SOGGA gives BaCo2F6 in P-31m a largest single-site spin moment (m_max) of 2.675 μ_B. LDA gives Al substituting for Ga (site 1 of 2) in In2GaAs3 in R3 (1 of 4 replaced) (remark: doubtful: it includes the strain energy of another functional's geometry) an energy of substitution of -0.37 eV. PBEsol predicts that Fe5Ni in C2/m (remark: not the ground state) has a softest optical mode frequency at q = 0 (negative if unstable) of 135.4 1/cm. SevenNet-0 (machine-learned potential) predicts that a neutral vacant O site in a sheet of ScOBr (scandium oxide bromide) (24-atom cell, μi = μi(pure element)) has a defect formation energy of 6.55 eV. PBEsol predicts that Sc5GeSe5 in C2/m has a volume of 21.2 Å³ per atom. LDA predicts that BiSbV2O8 in I-4 (remark: doubtful: the cell and its end members may not have kept one structure) has a mixing energy relative to BiVO4 and SbVO4 in the I41/a structure of 2.908 meV/atom. rev-vdW-DF2 predicts that a TiMo4(10-11) slab in R-3m (film thickness 11.0 Å) has a DOS near EF (about ±0.2 eV) of 0.871 states/eV per atom. r²SCAN gives F substituting for O (next to 1 Cr) in CrIn2SbO8 in Cmmm (1 in 16) a cell parameter a of 6.665 Å, a unit-cell parameter b of 6.773 Å, a lattice parameter c of 6.250 Å, a mean dopant–nearest-neighbour distance of 2.098 Å and a relative change in mean atomic volume of 0.871 %. r2SCAN+SOC gives neutral H at an interstitial site in ThRuSi3 in I4mm (25-atom cell, μi = μi(pure element)) (remark: doubtful: it includes the strain energy of another functional's geometry) a defect formation energy of 0.57 eV. HSE06 predicts that neutral interstitial N in Sc4InGaN2 in P-6m2 (32 atoms per supercell) has a DOS near EF (about ±0.4 eV) of 0.353 states/eV per atom. PET-OMat-S (machine-learned potential) predicts that Sr2Ca2Zn3 in R-3m (remark: without LO-TO splitting) has a maximum zone-center phonon frequency (no LO-TO splitting) of 168 1/cm. WC predicts that Cd substituting for Ag (site 2 of 4) in Ag9Ga2Sn in P4/mmm (1 of 18 replaced) (remark: doubtful) has a DOS near EF (about ±0.4 eV) of 0.306 states/eV per atom. HISS predicts that a (010)-cut slab of NaGaO2 (sodium metagallate) (ca. 7 Å thick, outermost sodium exchanged for copper) has a theoretical lowest direct bandgap of 3.970 eV. r²SCAN predicts that Nb substituting for W in Na2WO4 (disodium tungstate) in I41/amd (1 of 4 replaced) has a theoretical largest energy gap near the Fermi level of 5.149 eV and a theoretical HOMO-LUMO gap of 0.000 eV. HSE06 predicts that Pb substituting for In (11-fold site) in ZrPtIn5 in P4/mmm (1 of 20 replaced) has a DOS near EF (about ±0.4 eV) of 0.378 states/eV per atom. r2SCAN+SOC predicts that an Ag3Te(0001) slab in P63/mmc (film thickness 9.5 Å) has a DOS near EF (about ±0.2 eV) of 0.239 states/eV per atom. LDA predicts that a SrPb2Te3(11-20) slab in P-3m1 (film thickness 11.5 Å) has a theoretical band gap of 0.81 eV. HSE06 gives TbAg2Si2 in I4/mmm a DOS near EF (about ±0.2 eV) of 0.168 states/eV per atom, a spin polarisation of the electronic states near the Fermi level of -0.25 % and a largest single-site spin moment (m_max) of 6.078 μ_B. LDA gives the (100) surface of Y2ZrSb3 in I4/mmm (8.5 Å film) (remark: doubtful: it includes the strain energy of another functional's geometry) a surface energy γ of 1.24 J/m2. r²SCAN gives MgZr4Cu in P4/mmm a cell parameter a of 3.169 Å, a lattice parameter c of 12.71 Å, a ρ of 5.889 g/cm³, a mean nearest-neighbor separation of 2.993 Å and a shortest interatomic distance d_min of 2.836 Å. sX-LDA gives a neutral Ga-on-Sc antisite (site 1 of 2) in Sc3Ga3Al2N8 in P-4 (32 atoms per supercell) a theoretical largest energy gap near the Fermi level of 3.632 eV and a theoretical HOMO-LUMO gap of 3.632 eV. PET-MAD-S 1.6 (machine-learned potential) gives RhPdZnAl in P4mm a shear modulus (VRH average) of 71.71 GPa, a VRH-averaged elastic modulus E of 186.2 GPa, a second-order elastic constant C11 of 222.4 GPa, a second-order elastic constant C12 of 127.8 GPa, a second-order elastic constant C13 of 122.3 GPa and a second-order elastic constant C33 of 199.3 GPa. PBEsol gives a Ti3In2(0001) slab in R-3m (film thickness 14.6 Å) an electron work function of 3.38 eV. v2-sregTM gives a ZrAg4(110) slab in I4/m (film thickness 18.5 Å) a DOS near EF (about ±0.2 eV) of 0.383 states/eV per atom.